Simulation summary

At the PBEsol+D3 level, a neutral Ca interstitial in CaI2 [R-3m] (36-atom cell, I-rich) (remark: doubtful: it includes the strain energy of another functional's geometry) shows a defect formation enthalpy ΔH_f of 7.6 eV.
At the WC level, a (010) film of BeHg4Te5 (about 9 Å thick (on the ordered crystal's own axes)) shows a calculated smallest valence-to-conduction band gap at the same k-point of 0.920 eV.